| compound | space group | system | method | energy release (−ΔE) on reactive uptake of O2 [eV per molecule] | first-step O2 uptake by mass [%] |
|---|---|---|---|---|---|
| Er2Ta3Ir15 | P4/mmm | species: O2 | r2SCAN meta-GGA | 9.55 | 1.3 |